Simulation summary

With r²SCAN molecular dynamics, we obtain for one impact of a neutral 25 eV Ar atom on Cl-terminated Si(111) (one Cl per surface Si atom) (impinging normally, impact parameters 1.72 Å (Cl, 2.1 Å above the top) and 1.72 Å (Si, at the top), slab 0 K, depth below the host's uppermost atom, negative if above) (remark: one trajectory, not a mean) a depth of the projectile (at 40.6 fs) of -1.50 Å, a depth of the projectile (at 49.3 fs) of -0.89 Å, a depth of the projectile (at 53.8 fs) of -0.69 Å, a depth of the projectile (at 77.1 fs) of -0.77 Å, a depth of the projectile (at 120.6 fs) of -2.03 Å and a depth of the projectile (at 174.6 fs) of -3.84 Å.